compound & case & functional & bond length r(Ru–O) to the ligand's carboxyl group [Å] & Ru–O(hydroxide) bond distance [Å] & shortest Ru–O(water) distance [Å] & longest Ru–OH2 bond length [Å] \\
\hline
[Ru(C$_{4}$H$_{3}$O$_{4}$)(OH)(H$_{2}$O)$_{4}$]⁺(aq) & octahedral, doublet, ligand bound by 1 carboxyl O, protonated at carboxyl O; ligand, in any protonation state: maleate & B3LYP-D4/C-PCM with no outer waters & 2.029 & 1.923 & 2.093 & 2.137 \\